DFT results

crystal	space group	case	theory	nearest-neighbour distance of B in the bulk, charge state -1 [angstrom]	net charge on the boron atom from Löwdin population analysis, for the bulk defect with total charge -1 [e]
C	Fd-3m	B on C's site at the 90° Shockley partial, Burgers vector 1/6⟨112⟩, line along ⟨110⟩, glide plane (111), core structure: glide set, with the double-period reconstruction, one defect per 10.1 Å of line	r2SCAN meta-GGA	1.58	-0.03
silicon carbide (SiC)	P6₃mc	substitutional B on the C site at the Si core of the basal 30° Shockley partial dislocation, 4H polytype, Burgers vector 1/3⟨1-100⟩, line along ⟨11-20⟩, glide plane (0001), core structure: glide set, with its core atoms paired along the line, one defect per 12.3 Å of line	r2SCAN meta-GGA	1.91	-1.15